OH-terminated α-cristobalite SiO2(101) with 4.9 single Si-OH groups per nm², band of the symmetric N-C stretch of CH3 bonded to N (3 modes per cell) at the reacting site before the step O-Mo(NMe2)3* → O-MoH(NMe2)2* + MeN=CH2 (earlier: Mo(NMe2)4 binds at O-H and loses NMe2 as HNMe2), 1.6 nm² cell by rev-vdW-DF2 (remark: not checked against measurements) -> infrared intensity per cell for polarization perpendicular to the surface 42 km/mol